Simulation summary

Crystal  Symmetry  System  Functional  Result
γ-molybdenum monocarbide  P-6m2, No. 187  -  PBEsol+DMFT  largest lasting moment of a d shell in the paramagnet 0.047 μB; largest instantaneous moment of a d shell 1.704 μB; mass enhancement of the quasiparticles 1.061
Mn4YLaSi4  P4/mmm, No. 123  neutral Mn(Si) defect (5-fold site), 30-atom cell  PBEsol+DMFT  largest lasting moment of a d shell in the paramagnet 2.227 μB; largest instantaneous moment of a d shell 2.793 μB